Simulation summary

Q: What does r2SCAN+rVV10 with dielectric-dependent hybrid r2SCAN band edges give for I-42d CuAlTe₂(110) with a F-43m GaSb(110) overlayer (remark: this method missed its lab check)?
A: The CBO (GaSb relative to CuAlTe₂) is -0.95 eV.